First-principles data

SiO₂/Si(111) interface, Si atom (bonded to 4 O at 1.58 to 1.75 Å; 2.3 Å from the defect's centre; 2.5 Å into the amorphous SiO2 from the interface) at interstitial H (charge +1; 1.2 Å into the amorphous SiO2 from the interface) in a stack by r²SCAN ΔSCF on HSE06 geometries (remark: atoms' shifts narrowly missed their lab check; one small model of the interface; a lower structure may be missing; the frozen core made Si's shifts 12% too large in test molecules; includes this model's interface dipole) -> Si 2p BE shift (zero at the mean line inside defect-free Si) 4.97 eV